* trigonal BaSb2O6(10-11) grown on monoclinic Ta2O5(100): r2SCAN+rVV10 W_sep 1.26 J m-2, closest atomic contact across the interface 2.01 Å, interface dipole potential -0.897 eV
* rhombohedral GeTe(11-20)/anosovite-type Ta3N5(001): r2SCAN+rVV10 with HSE06 band edges ΔEv (GeTe relative to Ta3N5) 2.18 eV, ΔEc (GeTe relative to Ta3N5) 0.653 eV
* cubic SrO(100) grown on orthorhombic CuSbS2(001): r2SCAN+rVV10 W_sep 0.644 J m-2, closest atomic contact across the interface 1.96 Å, interface dipole potential -1.61 eV
* Ti0.9Ga0.1O1.95/GaN heterojunction: dielectric-dependent PBE0 (remark: a learned potential made the glass) calculated band-gap energy of the gate insulator 4.77 eV